crystal; symmetry; system; functional; remark; result
Pt3Si3Ti2Zr; #156; -; HSE06; -; theoretical band-gap energy 1.78 eV
Sb2Se2Sn2Te3; #8; -; LAK; doubtful: it includes the strain energy of another functional's geometry; E_form -0.09 eV atom⁻¹
SrPbS2O8; P-3m1; on the lattice of SrCaS2O8; RS-DDH; -; theoretical smallest valence-to-conduction band gap at the same k-point 7.409 eV
In2N5Sc2Y; #166; under biaxial strain of -0.75% in the (0001) plane; r2SCAN; -; "a-axis length 3.288 Å; c-axis lattice parameter 39.84 Å; volumetric mass density 6.391 g/cm^3; avg. NN distance rNN 2.304 Å; minimum distance from Sc to its nearest neighbors 2.267 Å; first-shell Sc bond distance (max.) 2.296 Å"
GaMoSb; #107; -; r2SCAN+D3(BJ)+SOC; -; theoretical band-gap energy 0.00 eV
BaSrPdAg; Amm2; -; r2SCAN; -; theoretical band-gap energy 0.00 eV
Cl4Cs2F2Ge; #139; pressure: 4 GPa; HISS; -; theoretical band-gap energy 4.76 eV
vacancy-ordered double perovskite Cs2ZrBr6; Fm-3m; -; r2SCANh; -; cell volume per atom 36.5 Å^3/atom
Mg4S2Se3Zn; #44; under biaxial strain of +1.5% in the (001) plane; r2SCAN; -; "first-shell Se bond distance (max.) 2.583 Å; εzz (z normal to the (001) plane) -2.083 %"
Ge7Si3; #160; -; BEEF-vdW; -; theoretical band-gap energy 0.37 eV
Pb3Se4Sr; #65; -; PBEsol; doubtful; hole effective mass (harmonic mean over directions) 0.116 m₀
TiTa2Nb5; I4/mmm; -; PBEsol; -; compression modulus 181 GPa
AgIrLa2; #160; -; PBEsol; without LO-TO splitting; ω_max(Γ) 143 cm-1
SSeTe2Zr2; #156; -; r2SCAN+rVV10; -; min. optical phonon freq. at Γ (imag. as negative) 23.86 cm-1
AlNaPoTe; #46; -; r2SCAN; -; theoretical band-gap energy 1.52 eV
BaCrO6SrTa; #216; pressure: 4 GPa; PBEsol; not the ground state; cell volume per atom 12.2 Å^3/atom
AsNb; #109; under biaxial strain of +2% in the (110) plane, other dimensions fixed; r2SCAN; -; "ΔE vs. the undeformed cell 17.63 meV per atom; mean in-plane normal stress in the tension-positive convention 7.595 GPa"
AlGaN2; #129; -; PET-MAD-S 1.6 (machine-learned potential); -; cell volume per atom 8.8 Å^3/atom
HfTaNbAu; I4/mmm; -; WC; -; near-Fermi-level density of states (DOS, window half-width ≈ 0.4 eV) 0.872 states/eV per atom
CaHfAu2; P4/mmm; -; r2SCAN+rVV10; -; theoretical band-gap energy 0.00 eV
Ca2NiP; Amm2; -; LAK; -; theoretical band-gap energy 0.00 eV
NiB; Cmcm; -; HISS; -; min. optical phonon freq. at Γ (imag. as negative) 205.4 cm-1
CoIn4NiY2; #38; -; SOGGA11; -; near-Fermi-level density of states (DOS, window half-width ≈ 0.4 eV) 0.746 states/eV per atom
Cs2O2S2W; #15; -; PBEsol; -; cell volume per atom 28.4 Å^3/atom